Calculated properties

## Co₄Ni (No. 71), (100) plane strained biaxially by +1.6%, remaining dimensions unchanged
DFT-r2SCAN results
average nearest-neighbor distance ⟨dNN⟩: 2.464 Å
shortest center-to-vertex distance in the Co coordination polyhedron: 2.464 Å
longest Co–X distance (X = first-shell neighbor): 2.546 Å